crystal, system, theory, remark, result
Si3N4 on polar Al0.25Ga0.75N surfaces, "Ga dangling bond (backed by three N) (charge -1; 0.5 Å into the Al0.25Ga0.75N from the interface at the metal face (0001) of Al0.25Ga0.75N; nearest its centre are Ga at 0.0 Å, N at 2.0 Å and N at 2.0 Å) in a stack", PBEsol on HSE06 geometries, atoms' shifts narrowly missed their lab check; one small model of the interface; the defect has rebonded away from its first site, "defect-induced Ga 2p BE shift in the initial-state approximation (one atom, 0.0 Å from the defect center) -0.26 eV; defect-induced N 1s core-level binding energy shift (initial-state approximation, mean of 2 atoms at 2.0 Å from the defect centre, lower-valued of 2 groups there) -0.37 eV; defect-induced ΔEB(N 1s) (initial state, one atom 2.0 Å from the defect center, higher of 2 distinct values there) -0.25 eV; defect-induced Si 2p BE shift in the initial-state approximation (one atom, 2.5 Å from the defect center) -0.99 eV; defect-induced initial-state Ga 2p binding-energy shift for one atom 3.1 Å from the defect center (lower-valued of 2 site types at that distance) -0.45 eV; defect-induced Ga 2p BE shift without final-state effects (mean of 2 atoms 3.1 Å from the defect center, higher signed value of the 2 site types there) -0.30 eV"
GaN(0001) with an overlayer of Al2O3, "O vacancy with added H (charge +1; 0.7 Å into the amorphous Al2O3 from the interface at the Ga face (0001) of GaN; nearest its centre are H at 0.0 Å, Ga at 1.6 Å and Al at 2.3 Å) in a stack", PBEsol on HSE06 geometries, atoms' shifts narrowly missed their lab check; one small model of the interface; the glass has partly ordered, "defect-induced Ga 2p BE shift in the initial-state approximation (one atom, 3.3 Å from the defect center) 0.30 eV; defect-induced Ga 2p BE shift in the initial-state approximation (one atom, 3.4 Å from the defect center) 0.32 eV; defect-induced O 1s BE shift in the initial-state approximation (one atom, 3.5 Å from the defect center) 0.26 eV"
amorphous Al2O3 on an amorphous InGaZnO4 substrate, "Fe on Ga's site with added H (charge +1; spin moment 5 μB; 1.6 Å into the amorphous InGaZnO4 from the interface; nearest its centre are Zn at 1.5 Å, O at 1.6 Å and O at 2.0 Å) in a stack", PBEsol on HSE06 geometries, atoms' shifts narrowly missed their lab check; one small model of the interface, "defect-induced Ga 2p BE shift in the initial-state approximation (one atom, 3.9 Å from the defect center) 0.33 eV; defect-induced initial-state O 1s binding-energy shift for one atom 4.0 Å from the defect center (lower-valued of 2 site types at that distance) 0.07 eV; defect-induced ΔEB(O 1s) (initial state, one atom 4.0 Å from the defect center, higher of 2 distinct values there) 0.30 eV; defect-induced O 1s BE shift in the initial-state approximation (one atom, 4.4 Å from the defect center) 0.22 eV; defect-induced Ga 2p BE shift in the initial-state approximation (one atom, 4.9 Å from the defect center) 0.29 eV"
SiO2 on polar GaN surfaces, "Ga dangling bond (backed by three N) with Si in place of the Ga (charge 0; 0.6 Å into the GaN from the interface at the Ga face (0001) of GaN; nearest its centre are Si at 0.0 Å, N at 1.9 Å and N at 1.9 Å) in a stack", PBEsol on HSE06 geometries, atoms' shifts narrowly missed their lab check; one small model of the interface, "defect-induced initial-state Ga 2p binding-energy shift for one atom 3.2 Å from the defect center (lower-valued of 2 site types at that distance) 0.08 eV; defect-induced ΔEB(Ga 2p) (initial state, one atom 3.2 Å from the defect center, higher of 2 distinct values there) 0.14 eV; defect-induced Ga 2p BE shift in the initial-state approximation (one atom, 3.3 Å from the defect center) 0.04 eV; defect-induced Ga 2p BE shift in the initial-state approximation (one atom, 3.4 Å from the defect center) 0.11 eV; defect-induced O 1s BE shift in the initial-state approximation (one atom, 3.4 Å from the defect center) 0.03 eV; defect-induced O 1s BE shift in the initial-state approximation (one atom, 3.5 Å from the defect center) 0.00 eV"